Crystal  Symmetry  Functional  Remark  Result
CeAc2CrO6  Fm-3m  r2SCAN+U  -  interband imaginary permittivity ε″ at 0.5 eV 0.01; interband imaginary permittivity ε″ at 0.75 eV 0.02; interband imaginary permittivity ε″ at 1 eV 0.09; interband imaginary permittivity ε″ at 1.25 eV 0.21; interband imaginary permittivity ε″ at 1.5 eV 0.27; interband imaginary permittivity ε″ at 2 eV 0.62
C8H15Cl3HgN2  Cc  r2SCAN+rVV10  -  E_form -0.3 eV/atom
Cr2TiTe4  Cm  DFT-r2SCAN  -  number of electrons in occupied 5p states per Te atom 4.5; barycentre of the filled part of the Te 5p band referenced to the Fermi energy -3.29 eV
CrMo2Te6  C2/m  r2SCAN+rVV10  -  plasma energy ħω_p 2.02 eV; rms band velocity at the Fermi level 3.63 ×10⁵ m/s; product of electrical resistivity ρ and carrier mean free path λ 46.5 ×10⁻¹⁶ Ω m²; minimum plasma frequency 1.61 eV; maximum plasma energy ħω_p 2.50 eV; ρλ product along the best axis 31.2 ×10⁻¹⁶ Ω m²
Ca14LaMg  P4/mmm  DFT-r2SCAN  metallic, and in good metals electrons carry most of the heat  K/G 1.77; v_l 4.22 km s⁻¹; transverse speed of sound 2.39 km s⁻¹; average elastic wave velocity v_m 2.66 km s⁻¹; Debye characteristic temperature 229 K; amorphous limit of the lattice thermal conductivity 0.42 W/mK
Zr2N2Te  P63/mmc  DFT-r2SCAN  -  K_0 140 GPa
Sc3ZrPt2  Pmc21  DFT-r2SCAN  -  CIELAB lightness L* 75; a* 0.00; CIE b* 8; C* (CIELAB color) 8
Ca5CuIn4  P4/mmm  DFT-r2SCAN  -  unscreened Drude plasma frequency ħω_p 5.72 eV; minimum Drude plasma frequency over polarization directions 5.25 eV; lowest-energy plasmon 10.65 eV; −ε′/ε″ (633 nm) 0.78; solar energy absorption of an opaque layer 32 %; visible transmittance T_vis at a film thickness of 10 nm 41 %
YBO3  P-1  DFT-HSE06  -  calculated bandgap 7.2 eV
Mn3SBr7  P3  DFT-HSE06  -  calculated bandgap 0.8 eV
Ba6N3Se  P21/m  r2SCAN+rVV10  -  average Bader volume of Ba 35.6 Å3; average Bader volume of N 21.3 Å3; average Bader volume of Se 41.1 Å3
Cs3Ca2PbF9  P-3m1  DFT-r2SCAN  -  average Bader volume of Cs 34.3 Å3; average Bader volume of Ca 11.5 Å3; average Bader volume of Pb 20.5 Å3; average Bader volume of F 16.6 Å3
C7H15N3O5  P21  r2SCAN+rVV10  -  hole mass along the b-axis 13 m₀; effective mass of holes at 2° to the a-axis 42 m₀
SrMg5In2  Immm  DFT-r2SCAN  -  small-sphere absorption in water over the 400–700 nm range 12 μm²/μm³; small-sphere absorption in water over the 700–1350 nm range 4.5 μm²/μm³
Sc4Ti2Ge3C3  C2/c  DFT-r2SCAN  -  volume per atom 15 Å³/atom
NaGeSbO5  Pna21  r2SCAN shifted to the HSE06 gap  -  photon energy hν at the 1 per micron onset of direct absorption 4.96 eV; calculated absorption onset energy minus bandgap 0.51 eV; photon energy hν at the 10 per micron onset of direct absorption 5.63 eV; α_direct at λ = 589 nm 0.00 per μm; ideal solar cell efficiency for a 0.5 μm thick absorber with direct absorption only 0.0 %